Computed values

Compound	System	Functional	Remark	−kB d ln k_des/d(1/T) of the gaseous product at 250 °C [eV]	log10 A (s⁻¹) for desorption of the gaseous product at 250 °C	log10 k in s⁻¹ for the product desorption step at 250 °C
methylated amorphous SiO2 with 2.8 Si-CH3/nm² and 1.4 OH/nm² (model of SiOCH)	reaction O-H* + SiMe2(C2H4CF3)(NMe2) → O-SiMe2(C2H4CF3)* + HNMe2 (SiMe2(C2H4CF3)(NMe2) = (dimethylamino)dimethyl(3,3,3-trifluoropropyl)silane), 10 Pa gas pressure, 1.45 nm² cell	transition-state theory on r2SCAN+rVV10	not checked against measurements; one patch of a glass that a learned potential made; the slab may have a lower form	0.24	15.3	13.0